DFT results

Crystal & Space group & Theory & Remark & Result \\
\hline
CdZn$_2$SeTe$_2$ & P3m1, #156 & PBEsol+U & doubtful: the gap is so narrow that the bands may be inverted & hole effective mass (harmonic mean over directions) 0.148 m0 \\
tetragonal ErLuV₂O₈ & I-4, No. 82 & r²SCAN & doubtful & hole effective mass (harmonic mean over directions) 3.895 m0 \\
Sn3Ge2Si3 & Cm & HSEsol & - & hole effective mass (harmonic mean over directions) 0.117 m0; mixing energy relative to Ge$_5$Si$_3$ and Sn$_5$Si$_3$ in the Cm structure 29.81 meV/atom \\
YAgTe$_2$ & P$\bar{3}$m1, #164 & WC & - & hole effective mass (harmonic mean over directions) 0.218 m0 \\
Sr$_2$Ca$_2$Mg$_2$As$_3$P & Cm, #8 & HSE & - & hole effective mass (harmonic mean over directions) 0.351 m0; highest Γ-point phonon frequency of the simulation cell 305.0 cm-1; mixing energy relative to SrCaMgP$_2$ and SrCaMgAs$_2$ in the Cmc21 structure 2.640 meV/atom \\
monoclinic Cs₂AuScH₆ & Cm, No. 8 & r²SCAN & - & hole effective mass (harmonic mean over directions) 2.640 m0 \\
Ag$_2$ZnSiO$_4$ & I$\bar{4}$2m, #121 & GGA-PBEsol & doubtful & hole effective mass (harmonic mean over directions) 2.241 m0 \\
SnGeSeTe & R3m, #160 & mBJ & doubtful & hole effective mass (harmonic mean over directions) 0.157 m0 \\
Cs$_3$KAu$_2$AsP & Pm, #6 & r²SCAN & - & hole effective mass (harmonic mean over directions) 1.342 m0; highest Γ-point phonon frequency of the simulation cell 290.0 cm-1; mixing energy relative to Cs$_3$KAu$_2$P$_2$ and Cs$_3$KAu$_2$As$_2$ in the Pm structure 2.498 meV/atom \\
LuTaO$_4$ & I$\bar{4}$m2, #119 & SCAN & - & hole effective mass (harmonic mean over directions) 2.564 m0 \\
SrAu$_2$O$_2$ & I4$_1$/amd, #141 & BEEF-vdW & - & hole effective mass (harmonic mean over directions) 0.447 m0 \\
PbSnSSe & P2$_1$/m, #11 & r²SCAN & doubtful & hole effective mass (harmonic mean over directions) 0.151 m0 \\
Na$_2$LaBiTe$_3$S & Pm, #6 & OFR2 & doubtful & hole effective mass (harmonic mean over directions) 0.584 m0 \\
ZrSnPtS$_4$Se$_2$ & Cm, #8 & SCAN+rVV10 & - & hole effective mass (harmonic mean over directions) 0.474 m0 \\
Na$_2$SeS & P6$_3$mc, #186 & OFR2 & doubtful & hole effective mass (harmonic mean over directions) 0.778 m0 \\
AgMg$_2$GaS$_4$ & I$\bar{4}$2m, #121 & r2SCAN+D4 & - & hole effective mass (harmonic mean over directions) 1.960 m0; highest Γ-point phonon frequency of the simulation cell 363.3 cm-1 \\